Calculated properties

compound & space group & method & result \\
\hline
VIrSi & F-43m & hybrid DFT (HSE06) & theoretical lowest direct bandgap 1.99 eV; theoretical E_gap with SO coupling 1.08 eV; theoretical spin-orbit-corrected direct band-gap energy 1.80 eV \\
Mg5YCa2 & I4/mmm, No. 139 & DFT (r2SCAN) & reflectance at 450 nm 58 %; reflectance at 550 nm 63 %; reflectance at 633 nm 65 %; reflectance at 650 nm 65 % \\